hexagonal TaSn2(11-20) surface in No. 180, 8.9 Å thick film / r²SCAN / E_surf: 1.14 J m-2
monoclinic VSnS2Se2 in No. 6, bismuth substituting for tin (next to 1 S and 5 Se), dopant: Bi, 25% / r2SCAN+D3(BJ) / average DOS within approximately ±0.4 eV of the Fermi level: 0.407 states/eV per atom / spin polarisation in the vicinity of the Fermi level: 54.21 % / total spin magnetic moment of the cell: 3.528 μB / largest local magnetic moment (spin contribution): 1.267 μB
tetragonal Ti5CuAl4(101) surface in No. 123, 11.1 Å thick film / r²SCAN / WF: 3.75 eV
monoclinic Y4AuGaO in No. 11, neutral yttrium vacancy (next to 1 Au and 1 O), 28 atoms per supercell, pure elements as reference / r²SCAN / energy of formation: 2.96 eV
tetragonal Ta5Nb4Pt(101) surface in No. 123, 9.6 Å thick film / r²SCAN / WF: 3.56 eV
hexagonal Hf2CrB6(10-10) surface in No. 191, 13.8 Å thick film / GGA-PBEsol / WF: 4.45 eV
NiHfAs2, (001) film, film thickness ~13 Å, plane indexed on the ordered lattice, Bi replacing the outermost As atoms / DFT-LDA / calculated electronic band gap: 0.00 eV
trigonal TiMo2RuN4 in No. 164 / r2SCAN+SOC / average DOS within approximately ±0.4 eV of the Fermi level: 0.601 states/eV per atom